{"compound": "InNa5O4", "space_group": "Pmmn", "method": "r2SCAN", "density [g/cm³]": 3.21, "energy above competing phases [meV/atom]": 6, "cohesive energy [eV/atom]": 3.48}
{"compound": "GaIr2", "space_group": "P4/mmm", "method": "r2SCAN", "density [g/cm³]": 17.86, "energy above competing phases [meV/atom]": 96, "cohesive energy [eV/atom]": 5.89, "states at Fermi level [per eV per atom]": 0.65}
{"compound": "AgPb2Nb3O10", "space_group": "Imm2", "method": "r2SCAN", "density [g/cm³]": 7.11, "energy above competing phases [meV/atom]": 10, "cohesive energy [eV/atom]": 5.81}
{"compound": "BK3S5Sn", "space_group": "P21/m", "method": "r²SCAN+rVV10", "density [g/cm³]": 2.48, "energy above competing phases [meV/atom]": 44, "cohesive energy [eV/atom]": 3.82}
{"compound": "Li6MgTe4", "space_group": "P42/nmc", "method": "optB86b-vdW", "density [g/cm³]": 3.44, "energy above competing phases [meV/atom]": 19}
{"compound": "Li13N28W15", "space_group": "R-3", "method": "r2SCAN", "density [g/cm³]": 9.85, "energy above competing phases [meV/atom]": 142, "cohesive energy [eV/atom]": 5.56, "states at Fermi level [per eV per atom]": 0.23}
{"compound": "Ni3O2(BO3)", "space_group": "Pbam", "method": "r²SCAN+U", "density [g/cm³]": 5.41, "energy above competing phases [meV/atom]": -28, "states at Fermi level [per eV per atom]": 0.13}
{"compound": "As2Ge2Ir6Si2Sr2Tl", "space_group": "I4/mmm", "method": "r2SCAN", "density [g/cm³]": 10.63, "cohesive energy [eV/atom]": 5.38, "states at Fermi level [per eV per atom]": 0.24}
{"compound": "silver orthoarsenate", "space_group": "I-42m", "lab value": "Ag3AsO4 (phase not stated): density = 6.657 g/cm³ (298 K, cubic)", "method": "r2SCAN", "density [g/cm³]": 6.24, "energy above competing phases [meV/atom]": 43, "cohesive energy [eV/atom]": 3.57}
{"compound": "Au2Pt3Ru2", "space_group": "Pnma", "method": "r2SCAN", "density [g/cm³]": 18.20, "energy above competing phases [meV/atom]": 53, "cohesive energy [eV/atom]": 5.18, "states at Fermi level [per eV per atom]": 0.83}
{"compound": "AlBeIr2", "space_group": "P4/mmm", "system": "without spin polarization", "method": "r2SCAN", "density [g/cm³]": 14.40, "cohesive energy [eV/atom]": 6.26, "states at Fermi level [per eV per atom]": 0.201}
{"compound": "Co8Pt3", "space_group": "C2/m", "method": "r2SCAN", "density [g/cm³]": 13.06, "energy above competing phases [meV/atom]": 54, "cohesive energy [eV/atom]": 5.05, "states at Fermi level [per eV per atom]": 0.79}
{"compound": "Mn31OsN32", "space_group": "Pm-3m", "method": "r2SCAN", "density [g/cm³]": 6.57, "energy above competing phases [meV/atom]": 34, "cohesive energy [eV/atom]": 4.62, "states at Fermi level [per eV per atom]": 0.32}
{"compound": "Ba2CuP", "space_group": "P63/mmc", "method": "r²SCAN+rVV10", "density [g/cm³]": 4.19, "energy above competing phases [meV/atom]": 122, "cohesive energy [eV/atom]": 3.71, "states at Fermi level [per eV per atom]": 0.18}
{"compound": "Ca3Mg2O3Ru", "space_group": "P4/mmm", "method": "r²SCAN+rVV10", "density [g/cm³]": 4.00, "cohesive energy [eV/atom]": 4.95, "states at Fermi level [per eV per atom]": 0.27}
{"compound": "beryllium diphosphate", "space_group": "Pnma", "method": "r2SCAN", "density [g/cm³]": 2.63, "energy above competing phases [meV/atom]": -5, "cohesive energy [eV/atom]": 5.74}
{"compound": "O4PbTh", "space_group": "P21/c", "method": "r²SCAN+rVV10", "density [g/cm³]": 9.73, "energy above competing phases [meV/atom]": 56, "cohesive energy [eV/atom]": 6.06}
{"compound": "Ni5PtZn2", "space_group": "I4/mmm", "method": "BEEF-vdW", "density [g/cm³]": 10.31, "energy above competing phases [meV/atom]": 50, "states at Fermi level [per eV per atom]": 0.80}
{"compound": "Ti2Os4SnSi", "space_group": "P4/mmm", "method": "r2SCAN", "density [g/cm³]": 14.32, "energy above competing phases [meV/atom]": 73, "cohesive energy [eV/atom]": 6.70, "states at Fermi level [per eV per atom]": 0.01}
{"compound": "Ni12O15Rh2", "space_group": "C2/m", "method": "r²SCAN+U", "density [g/cm³]": 6.90, "energy above competing phases [meV/atom]": 47}
{"compound": "FO4STl", "space_group": "C2/c", "method": "r²SCAN+rVV10", "density [g/cm³]": 5.43, "energy above competing phases [meV/atom]": 3, "cohesive energy [eV/atom]": 3.95}
{"compound": "Bi2Li2RbSbSe3Te3", "space_group": "C2/m", "method": "r²SCAN+rVV10", "density [g/cm³]": 5.50, "energy above competing phases [meV/atom]": 50, "cohesive energy [eV/atom]": 2.98}
{"compound": "niobium disilicide", "space_group": "Cmcm", "lab value": "NbSi2 (P6222): density = 5.62 g/cm³", "method": "r2SCAN", "density [g/cm³]": 5.50, "energy above competing phases [meV/atom]": 134, "cohesive energy [eV/atom]": 5.65, "states at Fermi level [per eV per atom]": 0.38}
{"compound": "O5STe", "space_group": "P-1", "method": "r²SCAN+rVV10", "density [g/cm³]": 4.26, "energy above competing phases [meV/atom]": -18, "cohesive energy [eV/atom]": 4.10}
{"compound": "Pt7Sn3", "space_group": "C2/m", "method": "r2SCAN", "density [g/cm³]": 16.88, "energy above competing phases [meV/atom]": 78, "cohesive energy [eV/atom]": 5.31, "states at Fermi level [per eV per atom]": 0.24}
{"compound": "NTeZr", "space_group": "R-3m", "method": "r2SCAN", "density [g/cm³]": 6.03, "energy above competing phases [meV/atom]": 52, "cohesive energy [eV/atom]": 5.57, "states at Fermi level [per eV per atom]": 0.41}
{"compound": "V2W4O17", "space_group": "P2/m", "method": "r2SCAN", "density [g/cm³]": 5.70, "energy above competing phases [meV/atom]": 81, "cohesive energy [eV/atom]": 6.17}
{"compound": "GdNaO48V16Zn6", "space_group": "P1", "method": "r²SCANh", "density [g/cm³]": 4.04, "energy above competing phases [meV/atom]": 20}
{"compound": "YCuSb", "space_group": "R3m", "method": "r2SCAN", "density [g/cm³]": 6.87, "cohesive energy [eV/atom]": 4.35, "states at Fermi level [per eV per atom]": 0.369}
{"compound": "Ir3Ru", "space_group": "P63/mmc", "method": "r2SCAN", "density [g/cm³]": 20.03, "energy above competing phases [meV/atom]": 43, "cohesive energy [eV/atom]": 6.92, "states at Fermi level [per eV per atom]": 1.04}
{"compound": "LuSiO", "space_group": "R-3m", "method": "r2SCAN", "density [g/cm³]": 7.48, "energy above competing phases [meV/atom]": 6, "cohesive energy [eV/atom]": 6.27}
{"compound": "niobium(IV) oxide", "space_group": "I41/a", "lab value": "NbO2 (tetragonal, I41/a): density = 5.9 g/cm³ (theoretical density), cohesive energy = 6.9272 eV per atom (0 K)", "method": "r2SCAN", "density [g/cm³]": 5.90, "energy above competing phases [meV/atom]": -23, "cohesive energy [eV/atom]": 6.83}